Simulation summary

Formula	Space group	System	Method	Remark	Result
Co2 Y1 Zr1	No. 123	(110) surface, 6.8 Å film	DFT-PBEsol	-	density of states within about 0.2 eV of the Fermi level 0.936 states/eV per atom; spin polarisation near the Fermi level -5.95 %
Au1 Ba1 Mg2	No. 160	(11-20) surface, 9.6 Å film	DFT-HSE06	-	density of states within about 0.2 eV of the Fermi level 0.668 states/eV per atom
Rh3 Ti2	-	(001) thin film, about 8 Å thick	DFT (LDA)	-	density of states within about 0.2 eV of the Fermi level 0.946 states/eV per atom
Nb3 Ti1	No. 225	(110) surface, 4.6 Å film	DFT-r2SCAN	-	density of states within about 0.2 eV of the Fermi level 1.425 states/eV per atom
Ir1 Pd1 Rh1	No. 164	(10-10) surface, 9.4 Å film	DFT-PBEsol	-	density of states within about 0.2 eV of the Fermi level 1.457 states/eV per atom
Hf3SiC	Cmcm	(110) surface, 6.5 Å film	rev-vdW-DF2	-	density of states within about 0.2 eV of the Fermi level 0.689 states/eV per atom
Ir2 Ti3 W1	No. 123	-	rev-vdW-DF2	-	density of states within about 0.2 eV of the Fermi level 0.660 states/eV per atom
V3C	Cmcm	(110) surface, 8.4 Å film	DFT (LDA)	-	density of states within about 0.2 eV of the Fermi level 0.823 states/eV per atom
MgVN2	R-3m	(11-20) surface, 5.8 Å film	DFT-r2SCAN	-	density of states within about 0.2 eV of the Fermi level 0.211 states/eV per atom; spin polarisation near the Fermi level 97.85 %; largest spin moment on one atom 0.870 μB
Fe7 Mn1	No. 139	(100) surface, 7.9 Å film	HISS	-	density of states within about 0.2 eV of the Fermi level 0.266 states/eV per atom; spin polarisation near the Fermi level -0.06 %; largest spin moment on one atom 4.050 μB
TiNiSi	P-62m	(10-10) surface, 5.2 Å film	DFT-r2SCAN	-	density of states within about 0.2 eV of the Fermi level 1.091 states/eV per atom
Ta3WMn2	-	(101) film, about 12 Å thick ({310} on the underlying cubic axes)	DFT-PBEsol	-	density of states within about 0.2 eV of the Fermi level 0.807 states/eV per atom; spin polarisation near the Fermi level -0.93 %; largest spin moment on one atom 3.139 μB
ordered MnCoSi0.5Ge0.5	No. 187	(11-20) surface, 4.0 Å film	DFT-PBEsol	-	density of states within about 0.2 eV of the Fermi level 0.969 states/eV per atom; spin polarisation near the Fermi level 0.04 %; largest spin moment on one atom 2.596 μB
Au7 Ge2 In1	No. 139	(100) surface, 6.5 Å film	DFT-HSE06	-	density of states within about 0.2 eV of the Fermi level 0.358 states/eV per atom
NbPtGe	Pnma	(010) surface, 7.9 Å film	v2-sregTM	-	density of states within about 0.2 eV of the Fermi level 0.824 states/eV per atom
Cu3 Sn1	No. 221	(111) surface, 6.6 Å film	DFT-HSE06	doubtful	density of states within about 0.2 eV of the Fermi level 0.256 states/eV per atom
BaRh2Ge2	I4/mmm	-	DFT-PBEsol	-	density of states within about 0.2 eV of the Fermi level 0.291 states/eV per atom
Co1 Rh1 Ta1 Zn1	No. 119	-	r2SCAN-L	-	density of states within about 0.2 eV of the Fermi level 0.361 states/eV per atom; mean Fermi velocity 5.205 10⁵ m/s
C2 Ta1 Zr1	No. 59	(010) surface, 4.6 Å film	r2SCAN+rVV10	-	density of states within about 0.2 eV of the Fermi level 0.382 states/eV per atom
Nb1 O4 Ti1	No. 109	(110) surface, 4.7 Å film	DFT-HSE06	-	density of states within about 0.2 eV of the Fermi level 0.197 states/eV per atom
Mg2YCu2Ge2	R-3m	(11-20) surface, 4.2 Å film	DFT-HSE06	-	density of states within about 0.2 eV of the Fermi level 0.458 states/eV per atom
Sc2PBi	P63/mmc	(11-20) surface, 7.6 Å film	DFT-HSE06	-	density of states within about 0.2 eV of the Fermi level 0.089 states/eV per atom
Hf4 N4 Sc1	No. 87	(001) surface, 6.7 Å film	r2SCAN+D3(BJ)-ATM+SOC	-	density of states within about 0.2 eV of the Fermi level 0.442 states/eV per atom
Co1 Hf1 Ni1 Zr1	No. 38	(110) surface, 7.6 Å film	DFT-HSE06	-	density of states within about 0.2 eV of the Fermi level 0.582 states/eV per atom
Al2 Mo1	No. 63	-	r2SCAN+D3(BJ)	-	density of states within about 0.2 eV of the Fermi level 0.268 states/eV per atom
Al1 Pt8	No. 139	(100) surface, 16.5 Å film	DFT-HSE06	-	density of states within about 0.2 eV of the Fermi level 0.682 states/eV per atom
Re1 Se4 Zr1	No. 12	isolated sheet, 2 layers	DFT-r2SCAN	doubtful: the cells may differ in a second way, such as a distortion that only some of them made, so their differences needn't come from the stated change	density of states within about 0.2 eV of the Fermi level 0.354 states/eV per atom
In1 Pu1	No. 123	-	HISS	-	density of states within about 0.2 eV of the Fermi level 0.454 states/eV per atom; spin polarisation near the Fermi level 39.15 %; largest spin moment on one atom 5.154 μB
Ir3 Ti4	-	(10-10) thin film, about 13 Å thick, with Hf for the outermost Ti	DFT-HSE06	-	density of states within about 0.2 eV of the Fermi level 0.416 states/eV per atom
Ga2 Pt1 Y2	No. 12	(010) surface, 8.5 Å film	r2SCAN+D3(BJ)	doubtful: the cells may differ in a second way, such as a distortion that only some of them made, so their differences needn't come from the stated change	density of states within about 0.2 eV of the Fermi level 0.564 states/eV per atom
Al2 Co3 Mo1	No. 123	(101) surface, 7.9 Å film	v2-sregTM	-	density of states within about 0.2 eV of the Fermi level 0.732 states/eV per atom
PdAuCuSn2	P3m1	(11-20) surface, 6.6 Å film	N12	doubtful	density of states within about 0.2 eV of the Fermi level 0.494 states/eV per atom